Calculated properties

## Ti6AlGe (P-6m2)
r2SCAN results
density: 4.95 g/cm³
energy above competing phases: 34 meV/atom
cohesive energy: 4.81 eV/atom
states at Fermi level: 0.61 per eV per atom